Calculated properties

HSE06+D3(BJ) run on Ag₇CuS₄ (#8) (remark: doubtful: the cell and its end members may not have kept one structure) finished: mixing enthalpy with respect to C2/m Cu₂S and C2/m Ag₂S = -4.518 meV per atom